| crystal | functional | remark | result |
|---|---|---|---|
| CsCl-type ErMg(100)/tetragonal Ga₂AsP(100) [zincblende (110)] | r2SCAN+rVV10 | - | shortest nearest-neighbor distance across the interface 2.59 angstrom; interface dipole potential -1.56 eV |
| P4/nmm ZrSiSe(001) on Pm-3m CsBr(110) | r2SCAN+rVV10 | this method failed a lab check: work of separation | separation work 0.28 J m⁻² |
| CoSi(001)/Hf(0001) interface | r2SCAN+rVV10 | this method failed its lab check | ideal work of separation (W_sep) 4.37 J m⁻²; work of adhesion (capped at twice the metal surface energy) 4.33 J m⁻² |
| monoclinic Pt₅Se₄(001)/orthorhombic LaInO₃(100) | r2SCAN+rVV10 | - | shortest nearest-neighbor distance across the interface 2.11 angstrom; interface dipole potential 0.87 eV |
| cubic ZnSe(110)/monoclinic La₂Si₂O₇(011) | r2SCAN+rVV10 | - | separation work 0.71 J m⁻²; shortest nearest-neighbor distance across the interface 1.99 angstrom; interface dipole potential 2.70 eV |
| La-terminated La₂SiO₅(010)/Ru(0001) interface | r2SCAN+rVV10 with HSE06 band edges | - | E_c − E_F at the interface 2.40 eV |
| hexagonal HfB₂(10-11)/hexagonal BeO(11-20) interface | r2SCAN+rVV10 with HSE06 band edges | this method failed a lab check: a barrier's change between two metals on one substrate | E_c − E_F at the interface 4.66 eV; E_F − E_v at the interface 4.93 eV |
| cubic Cu₃Au(110)/tetragonal InGaSb₂(100) [zincblende (110)] | r2SCAN+rVV10 | - | shortest nearest-neighbor distance across the interface 2.48 angstrom; interface dipole potential 0.14 eV |